1T-ZrTe2 (P-3m1), Ir substituting for Zr, 1 in 9 by r2SCAN+rVV10 -> DOS near EF (about ±0.4 eV) 0.237 states/eV per atom
9R Cu(0001) surface, 12.4 Å slab by rev-vdW-DF2 -> specific surface energy 1.59 J/m^2 [experiment: Cu (Fm-3m): mean surface energy = 1.67 J/m²]